Computed values

compound & symmetry & system & method & remark & result \\
\hline
TiMo3S2Se6 & P3m1 & neutral S vacancy (site 2 of 2), 48-atom cell & r2SCAN+rVV10 & - & mean radial shift ⟨Δr⟩ of the defect's first neighbours (negative if inward) -0.006 Å; maximum displacement of a host atom from its unrelaxed position 0.072 Å \\
Ti5Co & P63/mmc & neutral Co vacancy, 36-atom cell, Ti-rich & r2SCAN+rVV10 & - & ΔE$_f$ 1.23 eV \\
Mo$_7$V$_5$(100) surface & C2/m, no. 12 & 6.5 Å thick film & hybrid DFT (HSE06) & - & density of states within about 0.2 eV of the Fermi energy 0.852 states/eV per atom \\
orthorhombic CuGeO3 & Pmma & V substituting for Ge, 1 in 8 & r2SCAN+D3(BJ) & not the ground state & total spin magnetic moment of the cell 7 μ_B; largest local magnetic moment (spin contribution) 0.710 μ_B \\